Task: estimate the harmonic transition-state theory on RPBE//rev-vdW-DF2 result for the formation of RhCl* and CO* from RhCl(CO)* on the (211) facet of Rh already carrying 5.6 CO* per nm² (in-plane cell area 1.07 nm²) (remark: the saddle has no imaginary mode on a rigid slab; the saddle is mainly another motion than the bond's breaking).
Answer: log10 of the reverse reaction rate per site in s⁻¹ at unit coverages and 300 °C 10.7